{"formula": "TaRu2", "sg": "P6422", "case": "at p = 6 GPa", "xc": "LDA", "computed band gap [eV]": 0.00}
{"formula": "PtPdV6Si4", "sg": "Pm", "xc": "r2SCAN+rVV10", "computed band gap [eV]": 0.00}
{"formula": "AgSnGe2Te4", "sg": "P2/m", "case": "ε_[010] = +1.5%, uniaxial", "xc": "HSE06", "computed band gap [eV]": 0.00}
{"formula": "arsenic(V) chloride (AsCl5)", "sg": "P21/c", "xc": "LC-ωPBE", "computed band gap [eV]": 8.11}
{"formula": "Co2NiCu", "sg": "P21/m", "case": "-1.5% uniaxial strain along [100]", "xc": "HSE06", "computed band gap [eV]": 0.00}
{"formula": "MnFe3C4", "sg": "Pmm2", "case": "on the lattice of MnFe3B4", "xc": "HSE06", "computed band gap [eV]": 0.00}
{"formula": "Zr4ZnC2Bi", "sg": "P-6m2", "xc": "PBEsol", "computed band gap [eV]": 0.00}
{"formula": "CdHgZn2S4", "sg": "Pm", "case": "on the lattice of CdHgZn2Se4", "xc": "CAM-B3LYP", "computed band gap [eV]": 4.19}
{"formula": "LaAsO3", "sg": "R3m", "xc": "PBEsol", "remark": "doubtful: two programs disagree under PBEsol", "computed band gap [eV]": 4.04}
{"formula": "SrNiSe3", "sg": "P63mc", "xc": "PBEsol+DMFT", "computed band gap [eV]": 0.00}
{"formula": "Ca2Au4AgSn3", "sg": "P-4m2", "case": "on the lattice of Sr2Au4AgSn3", "xc": "PBEsol+SOC", "computed band gap [eV]": 0.00}
{"formula": "Ti2NiSi2", "sg": "P4/mbm", "xc": "HSE06", "computed band gap [eV]": 0.00}
{"formula": "Sn2CdBi2", "sg": "I4/mmm", "xc": "PBEsol", "computed band gap [eV]": 0.00}
{"formula": "Hf2VCr2N5", "sg": "R3m", "xc": "r²SCAN", "remark": "doubtful", "computed band gap [eV]": 0.00}
{"formula": "HfSnSe4", "sg": "P-3m1", "case": "biaxially strained by +1% in the (0001) plane", "xc": "PBE0", "computed band gap [eV]": 1.80}
{"formula": "Ca2AsI", "sg": "P3m1", "xc": "r2SCAN+SOC", "computed band gap [eV]": 2.20}
{"formula": "Co8Ga", "sg": "I4/mmm", "xc": "PBEsol", "computed band gap [eV]": 0.00}
{"formula": "orthorhombic perovskite lead zirconium oxide", "sg": "Pbam", "case": "biaxially strained by +1% in the (001) plane", "xc": "HSE06", "computed band gap [eV]": 3.89}
{"formula": "Ba5Mg6", "sg": "P-6m2", "xc": "r²SCAN", "computed band gap [eV]": 0.00}
{"formula": "AgCu2I4", "sg": "P-42m", "case": "(110) in-plane biaxial strain of +2%, no out-of-plane cell relaxation", "xc": "PBEsol+D3(BJ)", "computed band gap [eV]": 0.00}
{"formula": "Cd2Ge2Sb3P", "sg": "C2", "xc": "HSE06", "computed band gap [eV]": 0.45}
{"formula": "GeZnO2", "sg": "P4mm", "xc": "HSE06", "computed band gap [eV]": 0.00}
{"formula": "YGaI2Cl2", "sg": "P-1", "case": "-1% biaxial strain in the (001) plane", "xc": "HSE06", "computed band gap [eV]": 2.45}
{"formula": "Ta5WMn4", "sg": "P4/mmm", "xc": "r²SCAN", "computed band gap [eV]": 0.00}
{"formula": "Se2S", "sg": "P21", "case": "at p = 8 GPa", "xc": "DD-r2SCANH", "computed band gap [eV]": 1.57}
{"formula": "PtCoNi14", "sg": "Amm2", "xc": "HSE06", "computed band gap [eV]": 0.00}
{"formula": "Ba2MgSb2", "sg": "P-3m1", "xc": "HSE06+SOC", "remark": "doubtful: the k-points may have missed a band edge, or a crossing of bands", "computed band gap [eV]": 0.24}
{"formula": "AgZn2GaO4", "sg": "I-42m", "case": "at p = 16 GPa", "xc": "HSE06", "computed band gap [eV]": 1.63}
{"formula": "MnCo2Pb", "sg": "Fm-3m", "case": "-1.5% uniaxial strain along [001]", "xc": "r²SCAN", "computed band gap [eV]": 0.00}
{"formula": "ZnIn3AsTe4", "sg": "P1", "case": "P1 order with 50% unlike pairs", "xc": "HSE06", "computed band gap [eV]": 1.44}
{"formula": "Sc2SeTe2", "sg": "R-3m", "case": "biaxially strained by +1.6% in the (0001) plane", "xc": "sX-LDA", "computed band gap [eV]": 0.75}
{"formula": "Mo3Re5", "sg": "P4/mmm", "xc": "LDA (VWN)", "computed band gap [eV]": 0.00}